First-principles data

With AM05, we obtain for tetragonal Cu₂NiO₃ (space group #131) (remark: doubtful: it includes the strain energy of another functional's geometry) an E_form of -0.60 eV/atom.
Calculations on cubic Ba₂TiSiO₆ (space group #225) with PW91 yield an E_form of -2.95 eV/atom.
Calculations on orthorhombic RuPtNi₆ (space group #25) with LDA (remark: doubtful: it includes the strain energy of another functional's geometry) yield an E_form of 0.05 eV/atom.
With revPBE, we obtain for monoclinic Li₄NbAu₃O₈ (space group #12) an E_form of -1.15 eV/atom.
Calculations on hexagonal Os₄HgPb (space group #187) with LDA (remark: doubtful: it includes the strain energy of another functional's geometry) yield an E_form of 1.19 eV/atom.
With PBE, we obtain for monoclinic In₂GaSb₃ (space group #9) an E_form of -0.12 eV/atom.
With r2SCAN, we obtain for orthorhombic Ba₂Hf₂SiCl₅ (space group #71) (remark: doubtful: it includes the strain energy of another functional's geometry) an E_form of -1.77 eV/atom.
With PBE+D3(BJ), we obtain for monoclinic HfSnF₈ (space group #3) an E_form of -2.98 eV/atom.
As measured, CoP (Pnma) has a formation enthalpy of -35 kcal/mol (298 K). Calculations on hexagonal CoP (space group #187) with r2SCAN yield an E_form of -0.26 eV/atom.
Calculations on tetragonal Ge₂BC₂ (space group #139) with PBE yield an E_form of 0.88 eV/atom.
Calculations on multilayer Ti₃C₂ MXene with rSCAN (remark: doubtful: it includes the strain energy of another functional's geometry) yield an E_form of -0.86 eV/atom.
With r2SCAN, we obtain for tetragonal ZrGeO₄ (space group #125) an E_form of -2.80 eV/atom.